Calculated properties

- α-Al2O3 [R-3c], interstitial Co, net spin 2 μB at charge +1 and 1 μB at charge 0: HISS (remark: one charge is never the lowest (negative U); a lower electronic state was found; such values missed their lab check) vertical photoionization energy (electron release from charge 0) 3.79 eV, vertical emission energy if radiative (hole capture at charge 0) 5.66 eV
- underdense amorphous InGaZnO4 of density 5.24 g/cm³, Zn atom (bonded to 4 O; 3.67 Å from the defect) at an O vacancy holding one H (charge +1; as H on metal; the missing O was bonded to 2 In and 2 Zn; nearest metals Zn at 1.7 Å, In at 2.3 Å, Zn at 2.4 Å, In at 2.8 Å and Zn at 4.3 Å): DFT-r2SCAN (remark: such values missed their lab check; a learned potential made the glass; includes a lasting rearrangement of the glass) quadrupole coupling C_Q of ⁶⁷Zn 37.1 MHz, field-gradient asymmetry η 0.76
- gaseous Nb(NtBu)Br3, name: tribromo(tert-butylimido)niobium: ωB97M-V//ωB97X-D3(BJ) change in the cation's energy on relaxing from the neutral's geometry -0.43 eV, change in the anion's energy on relaxing from the neutral's geometry -0.50 eV
- solid Al3(C4H9O)3Cl6 (C4H9O has SMILES CCCC[O-]), molecular crystal, space group P-1, 4 formula units per primitive cell, an ordered model of a disordered crystal: rev-vdW-DF2 mean Al-Cl bond length 2.119 Å, mean Al-O bond length 1.825 Å, shortest intermolecular H-H contact 2.09 Å, shortest intermolecular Cl-H contact 2.74 Å, shortest intermolecular C-H contact 2.77 Å, shortest intermolecular Cl-Al contact 3.99 Å
- bcc W(110)/bcc Mo(110) (7 ML)/bcc W(110) trilayer, bottom → top, ε_max = 0.4%, close-packed rows ∥: DFT-PBEsol (remark: the same calculation in r2SCAN missed its lab check; an idealized interface) work of adhesion (between the Mo and the upper W) 6.74 J/m²
- gaseous CoCl(CO), name: carbonylchlorocobalt: ωB97M-V without VV10//ωB97X-D3(BJ) (remark: not checked against measurements) mean static electronic polarizability 8.82 Å³
- clean m-HfO2(-111) surface with an adsorbed W_4 cluster, before reaction with the surface: DFT-PBEsol (remark: the same calculation in r2SCAN+rVV10 missed its lab check) energy of the heaped or upright form less the flat-lying form 0.26 eV
- F-doped silicon oxide (SiOF) with 7 at.% F (amorphous Si36F8O68 model), one Cl2 molecule, diffusion bottleneck of a single cell, in an Si8O8 ring, centered 2.44 Å from the closest atom of the guest-free glass, closest contact d(Cl–O) = 2.84 Å: r2SCAN on r2SCAN+rVV10 geometries (remark: not checked against measurements; the glass is a bond-switching model) barrier to permeation (highest point of the easiest path through the glass, relative to the free gas) 1.28 eV, barrier to diffusion (highest point of the easiest path through the glass, relative to the lowest site) 1.39 eV
- the gas-phase dissociative ionization e⁻ + Ru(CO)4(PH3) → Ru(CO)3(PH3) + CO⁺ + 2 e⁻: PBE0-D3(BJ)//ωB97X-D3(BJ) (remark: not checked against measurements) thermochemical threshold energy at 0 K 15.47 eV
- c-boron nitride, titanium interstitial defect: DD-RSH-CAM distance from the Ti atom to its nearest neighbour, N (charge +4) 1.74 Å, distance from the Ti atom to its nearest neighbour, N (charge +3) 1.76 Å, distance from the Ti atom to its nearest neighbour, N (charge +2) 1.64 Å, distance from the Ti atom to its nearest neighbour, B (charge +1) 1.86 Å, distance from the Ti atom to its nearest neighbour, B (charge 0) 1.88 Å, distance from the Ti atom to its nearest neighbour, B (charge -1) 1.85 Å
- amorphous TiO2 surface bearing 4.1 OH groups per nm², reaction Ru(tmm)(CO)3 → Ru(tmm)(CO)2* + CO (Ru(tmm)(CO)3 = tricarbonyl(trimethylenemethane)ruthenium) at a full inhibitor layer of pyridine (bound by pyridine + H* → C5H6N*; 1.4 per nm²), 1.46 nm² surface unit cell, gas-phase pressure of 10 Pa: transition-state theory on optB88-vdW//r2SCAN+rVV10 (remark: not checked against measurements; an unconfirmed saddle; one patch of a glass that a learned potential made; the reference layer relaxed to a lower form; the separated products may be too high; with estimated vibrations) log10 of the net rate per site in s⁻¹, ignoring competing reactions (150 °C) -11.1, log10 of the net rate per site in s⁻¹, ignoring competing reactions (250 °C) -9.1, log10 of the net rate per site in s⁻¹, ignoring competing reactions (350 °C) -7.8
- methylated amorphous SiO2 as a model for SiOCH, with 2.8 Si–CH3 nm⁻² and 1.4 OH nm⁻², bis(2,4-dimethylpentadienyl)ruthenium adsorbed, 1.45 nm² periodic slab model: transition-state theory on HSE06-D3(BJ)//r2SCAN+rVV10 (remark: not checked against measurements; one patch of a glass that a learned potential made; the slab may have a lower form) Arrhenius activation energy of molecular desorption (250 °C) 0.88 eV, log10 of the rate constant of molecular desorption in s⁻¹ (150 °C) 7.5, log10 of the rate constant of molecular desorption in s⁻¹ (250 °C) 9.6, log10 of the rate constant of molecular desorption in s⁻¹ (350 °C) 10.9, log10 of the rate constant of molecular desorption in s⁻¹ (450 °C) 11.9
- isolated Li⁰–Hf⁰ atom pair, unrestricted formalism, lowest electronic state obtained: scalar-relativistic r2SCAN expectation value of S² (1.5 Å apart) 0.86, expectation value of S² (1.6 Å apart) 0.86, expectation value of S² (1.8 Å apart) 3.86, expectation value of S² (2 Å apart) 3.86, expectation value of S² (2.2 Å apart) 3.85, expectation value of S² (2.4 Å apart) 3.83
- polar orthorhombic (Pca21) Hf0.5Zr0.5O2 with Lu on 6.25% of the cation sites and compensating vacancies on 1.56% of the O sites, stress-free, one quasi-random Hf15Zr15Lu2O63 cell, uniform polarization reversal through the tetragonal structure: DFT (LDA) (remark: the same calculation in r2SCAN+rVV10 missed its lab check; real films switch at far lower fields) intrinsic coercive field from the path's steepest slope (forward) 10.1 MV/cm, intrinsic coercive field from the path's steepest slope (backward) 9.2 MV/cm
- SiHCl3 + clean bixbyite Y2O3(111) system, associative (non-dissociative) adsorption at 0.52 nm⁻²: r2SCAN+rVV10 (remark: not checked against measurements; at best metastable, as a reacted form is lower in r2SCAN+rVV10) adsorption energy (negative if bound) -1.83 eV
- reaction Al(acac)(CH3)* → Al(CH3)* + acac* on Rh(111), acac: acetylacetonate: harmonic transition-state theory on r2SCAN+rVV10//rev-vdW-DF2 (remark: the same calculation in rev-vdW-DF2 missed its lab check on barriers; the slab's lower magnetic state isn't used) log10 of the forward rate constant in s⁻¹ (200 °C) -0.6, log10 of the forward rate constant in s⁻¹ (300 °C) 1.9, log10 of the forward rate constant in s⁻¹ (400 °C) 3.7, log10 of the backward rate constant in s⁻¹ (300 °C, per site at unit coverages) 10.4
- CHF3 adsorbed on bare monoclinic ZrO2(-111), coverage 0.75 per nm², intact: r2SCAN+rVV10 shortest bond from adsorbate F to surface Zr 2.54 Å, largest change in C-F bond length on adsorption 0.035 Å, largest change in C-H bond length on adsorption 0.004 Å
- zinc-blende gallium phosphide [#216], sodium substitutional on gallium, 1×10²⁰ cm⁻³ of defects in the -2 charge state, neglecting phonon-carrier scattering: HSE06 (partly with r2SCAN force constants) + T-matrix and Boltzmann transport (remark: the same calculation in r2SCAN missed its lab check on dopants that give free carriers; the defect's scattering is probably a little low) reduction of the lattice thermal conductivity at 300 K 69 %, added thermal resistivity at 300 K 19 m K/kW
- reaction Ru(chd)* + O* → Ru* + cyclo[CH(O)CH2CH2CHCHCH]* on Ru(0001), chd: 1,3-cyclohexadiene: harmonic transition-state theory on rev-vdW-DF2 (remark: this method missed its lab check on barriers) log10 of the forward rate constant in s⁻¹ (200 °C, per site at unit coverages) -10.0, log10 of the forward rate constant in s⁻¹ (300 °C, per site at unit coverages) -6.2, log10 of the forward rate constant in s⁻¹ (400 °C, per site at unit coverages) -3.5, log10 of the backward rate constant in s⁻¹ (300 °C, per site at unit coverages) 1.1
- indium phosphide [#216], shear displacement of 1/2[1-10] across the (111) slip plane, on the shuffle plane, 3% out-of-plane compression, constant-stress work term included: PBEsol on r2SCAN geometries (remark: not checked against measurements) unstable stacking fault energy (relaxed only along the normal) 878 mJ/m²
- bare beta-Si3N4 (0001), band of the rock of CH3 bonded to N (the 2nd highest in wavenumber of 3 such; 6 modes per cell) at the reacting site after the step Hf(NEtMe)4 → Hf(NEtMe)3* + NEtMe*, slab model with a cell area of 1.5 nm²: r2SCAN+rVV10 (remark: such values missed their lab check in r2SCAN+rVV10; the product may have lower forms) harmonic wavenumber of the band's lowest mode 1132 cm-1, harmonic wavenumber of the band's highest mode 1181 cm-1
- reactant complex of the gas-phase silylation Cu(Me-amd) + Si2H6 → Cu(SiH3) + SiH3N(C(CH3)(NCH3))(CH3), singlet; Me-amd: N,N'-dimethylacetamidinate: r2SCAN-D4//ωB97X-D3(BJ) (remark: not checked against measurements) enthalpy at 298 K relative to the separated reactants -155.7 kJ/mol
- amorphous In-Ga oxide (In:Ga = 1:5), In atom (with a share of the trapped electrons; neighbours O at 2.12, 2.17, 2.17 and 2.21 Å; nearest metal In at 2.84 Å; 3.59 Å from the defect) at interstitial H (charge -1; as a hydroxyl; nearest metals Ga at 2.6 Å, Ga at 2.6 Å, In at 2.8 Å, Ga at 3.1 Å and Ga at 3.1 Å): DFT-r2SCAN (remark: not checked against measurements; a learned potential made the glass; metals trap two of the electrons, and in HSE06 such forms are almost never as stable as charge +1; without the cell's charged background, about 0.2 eV higher per unit of positive charge; with the core hole its sign may differ) initial-state In 1s binding-energy shift (relative to its element's mean in the defect-free film) -0.08 eV, initial-state In 1s binding-energy shift (relative to the same atom without the defect) 0.17 eV
- tetragonal (P42/nmc) Hf0.5Zr0.5O2 with Lu on 6.25% of the cation sites and compensating vacancies on 1.56% of the O sites, clamped to the polar phase's (111) plane at +2% biaxial strain, in its own lowest orientation, one quasi-random Hf15Zr15Lu2O63 cell: DFT-PBEsol (remark: not checked against measurements; the tetragonal cell is distorted, and is tetragonal only on average) shortest edge of the pseudocubic cell 5.110 Å, middle edge of the pseudocubic cell 5.113 Å, longest edge of the pseudocubic cell 5.195 Å